BEEF-vdW predicts that Mn4Pt2CuAu (C222, orthorhombic) has a calculated E_gap of 0.00 eV.
PBEsol gives Eu2MgH6 (P-3m1, trigonal) (remark: doubtful: the gap is so narrow that the bands may be crossed or inverted) a calculated E_gap of 0.02 eV.
PBEsol+D3 predicts that Zn3Pb5S8 (Pm, monoclinic) has a calculated E_gap of 0.91 eV.
AM05 predicts that Zr4Ti4Ag3Hg (I4mm, tetragonal) has a calculated E_gap of 0.00 eV.
HSE06 gives Y3PbC (Pm-3m, cubic) ((110) plane strained biaxially by -0.8%) a calculated E_gap of 0.00 eV.
PBEsol predicts that La5As4P (R-3m, rhombohedral) has a calculated E_gap of 0.00 eV.
Measurements on In2O3 (Ia-3) find a band gap of 2.72 eV (single crystal, indirect, optical absorption). HSE06 predicts that In2O3 (C2/m, monoclinic) has a calculated E_gap of 2.02 eV.
WC predicts that Pt2B (Pnnm, orthorhombic) (pressurized to 4 GPa) has a calculated E_gap of 0.00 eV.
DD-RSH-CAM predicts that TaVP2O10 (P4mm, tetragonal) (pressurized to 6 GPa) has a calculated E_gap of 4.26 eV.
HISS predicts that Sr2ZnPBi (P21/m, monoclinic) has a calculated E_gap of 1.07 eV.
As measured, UAl3 (Pm-3m) has a band gap of 0 eV (a metal, no gap). PBEsol+SOC predicts that L12 UAl3 (remark: not the ground state) has a calculated E_gap of 0.00 eV.
HSE06 gives Cr3NbTi2N6 (P3m1, trigonal) (remark: doubtful) a calculated E_gap of 0.00 eV.